Calculated properties

## InF<sub>3</sub>(01-12) surface, ligand transfer F* + HI → I* + HF, which hands I to a top In atom (originally bonded to 6 F), surface unit cell of 1.17 nm²
r2SCAN+rVV10 results
new I–In bond length in the product: 2.89 Å